First-principles data

gaseous MoBr3I was studied in PBE0-D3(BJ)//ωB97X-D3(BJ) (remark: the singlet is spin-contaminated, so the true gap may be twice this), where its energy of the singlet relative to the triplet equals 34.2 kJ/mol.
Al(CH3)3F(a) → Al(CH3)3(a) + F(a) on the Mo(321) facet was studied in rev-vdW-DF2 (remark: this method puts whole depositions too far uphill; a bond is so stretched that an adsorbate may be little more than its pieces), where its reaction energy (each species adsorbed separately) equals -0.79 eV.
Within HISS, Hf(Al) in sapphire (Al2O3) (μ_tot(q = +1) = 0 μB, μ_tot(q = 0) = 1 μB) is found to have a mass-weighted displacement ΔQ between the charge states (+1/0) of 1.09 amu^½ Å and a largest displacement of an atom between the charge states (+1/0) of 0.08 Å.
Ordered S-for-N substitution (1 per 8 N sites) in AlN in P6_3mc (B4 parent lattice, cell formula Al8N7S, cell symmetry P3m1, total charge 0, shear plane (10-10), shear direction [-12-10], all other stresses zero) was studied in DFT (r2SCAN) (remark: run without spin, though a magnetic state lies lower at the highest stress; on a k-mesh that may miss the band edges), where its calculated band gap (from the highest filled to the lowest empty level, so zero if the guest adds carriers, at 17.5% shear strain) equals 0.00 eV, its calculated band gap (from the highest filled to the lowest empty level, so zero if the guest adds carriers, at 21% shear strain) equals 0.00 eV, its calculated band gap (from the highest filled to the lowest empty level, so zero if the guest adds carriers, at 22.8% shear strain) equals 0.00 eV, its calculated band gap (from the highest filled to the lowest empty level, so zero if the guest adds carriers, at 24.5% shear strain) equals 0.00 eV and its calculated band gap (from the highest filled to the lowest empty level, so zero if the guest adds carriers, at 28% shear strain) equals 0.00 eV.
An unsupported Ø 0.73 nm nanowire with [10-10] axial orientation, made of NTa in P-6m2 (Ta10N10 per period, 20 atoms in total) was studied in RPBE on rescaled r²SCAN geometries, where its largest atomic magnetic moment equals 0.33 μB, its lowest atomic magnetic moment (negative if opposed to the largest) equals -0.06 μB and its net sum of the atomic magnetic moments (per 20-atom cell) equals 1.00 μB.
amorphous Ta75Si25 with one added Ti atom (inserted into the largest voids, then relaxed, average over sites) was studied in PBEsol on r²SCAN geometries (remark: the same calculation in r2SCAN missed its lab check; a learned potential made the glass; single hops understate the barrier to diffusion), where its barrier of the easiest single hop equals 1.12 eV and its solution energy at the easiest hop's saddle (against bulk Ti) equals 2.10 eV.
The reaction ZrCl4* → Zr vacancy + ZrCl4(g) at a top Zr atom (originally bonded to 6 F) on amorphous ZrF4 model (1.39 nm² slab cell) was studied in ωB97M-V//r²SCAN+rVV10 (remark: not checked against measurements; a state may be metastable; one site of one small amorphous model), where its desorption energy of the etch product equals 1.49 eV.
a layer of adsorbed C5H5 on a Co(0001) slab (slab cell with a surface area of 1.33 nm²) was studied in r²SCAN+rVV10//rev-vdW-DF2 (remark: not checked against measurements), where its mean formation energy per adsorbate (0.8 per nm², against CH4(g) and H2(g)) equals 4.93 eV.